Computed values

| Compound | Functional | Remark | Nearest-neighbor N distance at the lowest-energy site [Å] | Height above the topmost atom of the clean surface at the most stable adsorption site [Å] | Bader charge at the lowest-energy site [e] | Size of the adatom's Hirshfeld spin moment at its lowest-energy binding site [Bohr magnetons] |
|---|---|---|---|---|---|---|
| lone Bi ad-atom directly on ZrN(100), with no layer in between | r2SCAN+rVV10 | the program warned about an electronic state | 2.29 | 2.13 | -0.49 | 0.00 |